Ba2AgSb (Fm-3m), +2.25% shear strain between [110] and [001] | DFT (PBE) | strain energy per atom 0.917 meV atom⁻¹ | τ 0.357 GPa
Si5C3 (Cm), biaxially strained by -2.4% in the (001) plane, cell otherwise fixed | DFT (r2SCAN) (remark: doubtful) | strain energy per atom 16.52 meV atom⁻¹
C, sheet, +0.5% biaxial strain in its plane | DFT (LDA) | strain energy per atom 1.721 meV atom⁻¹ | average in-plane stress (tensile positive) 2.105 N/m
GeSb2SeTe3 (R3m), uniaxial strain ∥ [0001]: +1.2% | DFT (PBEsol) | strain energy per atom 0.460 meV atom⁻¹ | uniaxial stress (tension positive) 0.496 GPa